Calculated properties

Calculations on Na2SrMnV2O8 (space group P21/c) with r²SCAN+U yield an energy of formation of -2.6 eV per atom.

Calculations on BaGd2S4 (space group Pnma) with r²SCAN+rVV10 yield an energy of formation of -2.5 eV per atom.

With r2SCAN, we obtain for Sc2Rh3Al (space group Cmmm) an energy of formation of -1.1 eV per atom.

With r²SCAN+rVV10, we obtain for K2CaMgAs2 (space group P-4m2) an energy of formation of -0.9 eV per atom.

With r2SCAN, we obtain for Hf2NbSn (space group P4/mmm) an energy of formation of -0.3 eV per atom.

Calculations on hoernesite (Mg3(AsO4)2·8H2O) with r²SCAN+rVV10 yield an energy of formation of -1.5 eV per atom.

With r2SCAN, we obtain for CaAg2Au (space group Cmcm) an energy of formation of -0.4 eV per atom.

Calculations on KNbSiO5 (space group C2/c) with r2SCAN yield an energy of formation of -2.8 eV per atom.